DFT results

* titanium nickel silicide Ti3Ni2Si4 in C2/m, (001) surface, thickness t = 13.6 Å: MACE-MPA-0 (machine-learned potential) surface formation energy 1.86 J/m2
* intermetallic Ni3Cu5In4 in P-3m1, (10-10) surface, thickness t = 3.7 Å: HSE06 hybrid DFT DOS near EF (about ±0.2 eV) 0.262 states/eV per atom
* MgPd8 in I4/mmm, (100) surface, 8.3 Å film: r2SCAN meta-GGA mean distance to the closest neighbouring atom 2.698 Å, separation of the film's two opposite outermost atomic planes 6.822 Å, separation of the closest pair of atoms 2.681 Å
* intermetallic PdAl2 in Fm-3m, Li substitutional on Pd (Li_Pd), substituted fraction x = 1/8: HSE06 hybrid DFT DOS near EF (about ±0.4 eV) 0.338 states/eV per atom
* intermetallic Pd2NiAu in P4/mmm, Hg substitutional on Au (Hg_Au), substituted fraction x = 1/8: GGA-PBEsol (remark: doubtful: the average over energy may be far from the value at the Fermi level itself, and can even change the other way) spin polarization P close to the Fermi level -49.07 %
* lanthanum copper phosphide La2Cu6P3 in P-62m, (10-10) surface, thickness t = 18.5 Å: r2SCAN meta-GGA mean distance to the closest neighbouring atom 2.450 Å, separation of the film's two opposite outermost atomic planes 17.12 Å, separation of the closest pair of atoms 2.264 Å
* arsenopyrite-type RhP2, (100) surface, thickness t = 15.8 Å: HSE06 hybrid DFT electron affinity 5.20 eV
* NbPd5Si in Cmmm: HSE06 hybrid DFT DOS near EF (about ±0.4 eV) 0.549 states/eV per atom